Calculated properties

Formula, Case, Theory, Remark, Result
"hydroxylated monoclinic HfO2(-111), with 2.3 terminal OH, 2.3 bridging OH and 2.3 H2O per nm²", "C atom (bonded to 2 H, O and C) of intact adsorbed EtOH, coverage 0.76 per nm²", PBEsol ΔSCF on r2SCAN+rVV10 geometries, not checked against measurements, "C 1s binding energy shift relative to the C bonded to 2 H, O and C in ethanol vapor -0.48 eV"
α-cristobalite SiO2(101) with 2.4 OSiMe3 and 2.4 OH per nm², "C atom (in a molecule with no bond to the surface; bonded to 3 H and C; C-C 1.54 Å; one of 5 alike) of intact adsorbed 2,2,6,6-tetramethyl-3,5-heptanedione (enol), coverage 0.61 per nm²", r2SCAN ΔSCF on r2SCAN+rVV10 geometries, not checked against measurements; one of several forms of this termination, "core-level C 1s binding-energy shift (relative to C bonded to 3 H and C in gaseous Hthd, a weighted mean over 6 such atoms) -0.21 eV; initial-state part of the C 1s shift (relative to C bonded to 3 H and C in gaseous Hthd, a weighted mean over 6 such atoms) 0.46 eV; final-state (screening) part of the C 1s shift (relative to C bonded to 3 H and C in gaseous Hthd, a weighted mean over 6 such atoms) -0.67 eV"
hydroxylated α-Al2O3(0001) surface with 15.3 bridging OH groups per nm², "C atom (in C6H18N3Zr; bonded to 3 H and N; one of 6 alike) of the adsorbed product of the step O-H* + Zr(NMe2)4 → O-Zr(NMe2)3* + HNMe2, adsorption density 0.73 nm⁻²", PBEsol ΔSCF on r2SCAN+rVV10 geometries, not checked against measurements; the product may have lower forms, "C 1s core-level shift (CLS) vs. gas-phase Zr(NMe2)4 C bonded to 3 H and N, mean of 8 alike atoms -1.48 eV"
adsorbate-free Ir(111), "C atom (in C11H10Co2O5; bonded to O and Co; one of 3 alike) of the adsorbed product of the step CCTBA → CO* + C11H10Co2O5* (CCTBA dissociates at its Co-C bond), adsorption density 0.98 nm⁻²", RPBE ΔSCF on r2SCAN+rVV10 geometries, "not checked against measurements; the product may have lower forms; a charge-transfer final state, so the main line may lie higher", "core-level C 1s binding-energy shift (relative to C bonded to O and Co in gaseous CCTBA, a mean over 6 such atoms, after adding the adsorbate-free surface's work function) -1.51 eV"
"H/Ru(0001) (1 ML, fcc hollow)", "C atom (bonded to 2 H, N and C; one of 2 alike) of intact adsorbed SiH3(NEt2), adsorption density 0.99 nm⁻²", r2SCAN ΔSCF on r2SCAN+rVV10 geometries, not checked against measurements, "core-level C 1s binding-energy shift (relative to C bonded to 2 H, N and C in gaseous SiH3(NEt2), after adding the adsorbate-free surface's work function) -0.83 eV; initial-state part of the C 1s shift (relative to C bonded to 2 H, N and C in gaseous SiH3(NEt2), after adding the adsorbate-free surface's work function) 1.08 eV; final-state (screening) part of the C 1s shift (relative to C bonded to 2 H, N and C in gaseous SiH3(NEt2), after adding the adsorbate-free surface's work function) -1.91 eV"
4H-SiC substrate with its polar faces covered by nitrided SiO2, C atom (bonded to 1 F at 1.43 Å and 3 Si at 1.90 to 1.96 Å; bonded to the added F; 0.9 Å into the 4H-SiC from the interface at the C face (000-1) of 4H-SiC) at a C dangling bond (backed by three Si) with added F (charge 0; 0.2 Å into the 4H-SiC from the interface at the C face (000-1) of 4H-SiC) in a stack, PBEsol ΔSCF on HSE06 geometries, atoms' shifts narrowly missed their lab check; one small model of the interface, "ΔE_B(C 1s) relative to the mean E_B inside the 4H-SiC without the defect 2.43 eV; initial-state component of the C 1s binding-energy shift, referenced to the average peak position inside pristine 4H-SiC 2.14 eV; final-state contribution to the C 1s core-level shift relative to the mean line inside defect-free 4H-SiC 0.29 eV"
bare Ag(111), "C atom (in C2H5Zn; bonded to 3 H and C) of the adsorbed product of the step ZnEt2 → ZnEt* + Et*, coverage 0.87 per nm²", PBEsol ΔSCF on r2SCAN+rVV10 geometries, "not checked against measurements; the product may have lower forms; a charge-transfer final state, so the main line may lie higher", C 1s core-level shift vs. C bonded to 3 H and C in gaseous DEZ (adsorbate-free surface work function added) -1.38 eV
"amorphous Si3N4 with NH2 and NH surface densities of 4.3 and 4.3 nm⁻², respectively", "C atom (in a molecule with no bond to the surface; bonded to 3 H and C) of intact adsorbed EtOH, adsorption density 0.86 nm⁻²", HSE06 ΔSCF on r2SCAN+rVV10 geometries, "not checked against measurements; one small patch, and a learned potential made the glass; the surface is metastable, as it has a lower form", ΔBE(C 1s) relative to the C bonded to 3 H and C in gaseous C2H5OH -1.42 eV
bare Ge(100) p(2×2) surface with tilted dimers, "C atom (bonded to 3 C) of intact adsorbed Pt(MeCp)Me3, adsorption density 0.78 nm⁻²", r2SCAN ΔSCF on r2SCAN+rVV10 geometries, "not checked against measurements; partly dissociated, with a bond stretched by over 18%; at best metastable, as a reacted form is lower; less sure, as electrons probably drifted into a level that the hole pulls down", core-level C 1s binding-energy shift (relative to C bonded to 3 C and Pt in gaseous Pt(MeCp)Me3) -1.25 eV; final-state (screening) part of the C 1s shift (relative to C bonded to 3 C and Pt in gaseous Pt(MeCp)Me3) -1.68 eV
clean (-111)-oriented monoclinic ZrO2 surface, "C atom (bonded to 2 H, C and Zn) of intact adsorbed ZnEt2, adsorption density 0.75 nm⁻²", r2SCAN ΔSCF on r2SCAN+rVV10 geometries, not checked against measurements, "carbon 1s core-level binding energy shift relative to C with 2 H, C and Zn neighbours in gaseous diethylzinc -0.76 eV; initial-state component of the C 1s BE shift referenced to C with 2 H, C and Zn neighbors in gaseous Zn(C2H5)2 0.55 eV; final-state (screening) part of the C 1s shift (relative to C bonded to 2 H, C and Zn in gaseous ZnEt2) -1.31 eV"
bare W(110), "C atom (bonded to 3 C and Ru, and to W of the surface) of intact adsorbed (2,4-dimethylpentadienyl)(ethylcyclopentadienyl)ruthenium, coverage 0.88 per nm²", PBEsol ΔSCF on r2SCAN+rVV10 geometries, "not checked against measurements; partly dissociated, with a bond stretched by over 18%", "core-level C 1s binding-energy shift (relative to C bonded to 3 C and Ru in gaseous Ru(EtCp)(dmpd), 1.43, 1.43, 1.50 and 2.15 Å from its heavy neighbours, after adding the adsorbate-free surface's work function) -0.34 eV"